First-principles data

| Compound | Symmetry | System | Functional | Remark | E<sub>bind</sub> (least tightly bound Li atom) [eV] | Potential vs. Li metal for removing the least tightly bound Li atom [V] |
|---|---|---|---|---|---|---|
| Cs<sub>2</sub>Li<sub>3</sub>GaO<sub>4</sub> | Ibam, #72 | element: Li | r2SCAN meta-GGA | may include the filling of a band | 4.32 | 4.32 |